Calculated properties

formula & space group & case & functional & remark & result \\
\hline
InGaAsSb & Pmm2 & under biaxial strain of -0.8% in the (100) plane & GGA-PBEsol & - & unit-cell edge length a 4.310 angstrom; b-axis lattice constant 4.292 angstrom; c-axis lattice parameter 6.076 angstrom; ρ 5.633 g cm⁻³; average nearest-neighbour interatomic distance 2.574 angstrom; shortest bond length from Sb to its first coordination sphere 2.622 angstrom \\
Si7C4Ge3 & R3m & at 3 GPa & GFN1-xTB (tight binding) & - & mean atomic volume 15.7 Å3/atom \\
PdPtNi2 & P2/m & - & r²SCAN+rVV10 & - & net spin moment 0.59 μB per atom \\
Ga4PAs2Sb & Pmm2 & - & DFT-LDA & - & lowest optical phonon frequency at Γ (imaginary shown as negative) 51.44 1/cm \\
CaCeCuO4 & Aem2 & under biaxial strain of +0.5% in the (001) plane & MACE-MPA-0 (machine-learned potential) & - & mean atomic volume 13.1 Å3/atom \\
LiBiO2 & P4mm & - & r²SCAN+D4 & doubtful: the cell is unstable against strain in DFT & elastic tensor component C11 120.6 GPa; elastic tensor component C12 130.9 GPa; elastic tensor component C13 14.36 GPa; elastic tensor component C33 44.20 GPa; elastic tensor component C44 9.14 GPa \\
YAuCu4 & F-43m & under biaxial strain of +4.5% in the (001) plane & GGA-PBE & - & mean atomic volume 15.9 Å3/atom \\
LaVSn2O7 & Cmme & - & r²SCAN & - & calculated lowest unoccupied minus highest occupied band energy on the Brillouin-zone sampling grid (can exceed the band gap, 0 if smaller than 0.1 eV) 0.49 eV \\
InGaSeTe & Ima2 & under biaxial strain of +2% in the (001) plane & GGA-PBEsol & - & strain energy Es 3.989 meV atom⁻¹; direction-averaged in-plane stress σip (positive for tension) 1.214 GPa \\
RbMn2VO7 & P2/c & - & r²SCAN & - & maximum site-projected spin moment 2.580 μ_B \\
Ag2MnV3O8 & R3m & - & GGA-PBE & not the ground state & heat of formation -1.66 eV atom⁻¹ \\
HfW2CN2 & P3m1 & - & r²SCAN & doubtful & longest Hf bond length in the first coordination shell 2.239 angstrom \\
Li3Mn3O4F4 & C2/m & - & PBE+U & - & mean atomic volume 11.0 Å3/atom \\
ScIn4GaN6 & C2/m & - & GGA-PBEsol & - & mean atomic volume 11.9 Å3/atom \\
CdZn3S3Se & Cm & +1.6% biaxial strain in the (001) plane, other dimensions held & r²SCAN & - & strain energy Es 5.259 meV atom⁻¹; direction-averaged in-plane stress σip (positive for tension) 2.334 GPa \\
NaLiBi2O6 & Cmmm & - & GGA-PBE & doubtful & density of states within about 0.2 eV of the Fermi energy 0.097 states/eV per atom \\
AlTaO4 & Cmc21 & +6.75% shear strain between [001] and [010] & HSE03 & - & calculated bandgap 4.66 eV \\
Pt3S2Se4 & Cm & - & optB88-vdW & doubtful: it includes the strain energy of another functional's geometry & heat of formation -0.39 eV atom⁻¹ \\
Nb3AsP2 & Imm2 & uniaxial strain ∥ [100]: -2% & PET-OMat-S (machine-learned potential) & - & mean atomic volume 16.6 Å3/atom \\
Li2VTe2 & P-4m2 & - & GGA-PBEsol & - & density of states within about 0.2 eV of the Fermi energy 0.497 states/eV per atom; DOS spin polarization near EF 100 %; maximum site-projected spin moment 3.279 μ_B \\
NbP & P-6m2 & - & SevenNet-0 (machine-learned potential) & - & mean atomic volume 16.2 Å3/atom \\
HfZr3O8 & Pm-3m & - & HSE03 & - & calculated Eg (direct) 4.773 eV \\
Pt2GeSi & Pmc21 & uniaxial strain ∥ [010]: -0.75% & GGA-PBEsol & - & mean atomic volume 15.7 Å3/atom \\
Pb2TiNbO6 & P4/mmm & - & GGA-PBE & - & net spin moment 0.01 μB per atom \\